DFT results

AgSn2Sb3 [Cc] by r2SCAN+rVV10 => incompressibility 47 GPa
Hg3BeS4 [I-42m] by GGA-PBEsol => mass density 7.02 g cm⁻³, energy relative to the most stable decomposition products 27 meV/atom